First-principles data

r2SCAN+rVV10 run on •Si≡O3 defect near the interface of SiO2 on Si-strained Si0.5Ge0.5(001), 3.6 Å into the amorphous SiO2 from interface 2, total charge 0, reaction: Si-H + HCl → Si-Cl + H2 (remark: one path at one site in one model; the products have a lower arrangement; not checked against measurements) finished: energy of the final configuration relative to an isolated uncharged passivated centre and one HCl molecule in vacuum = -0.84 eV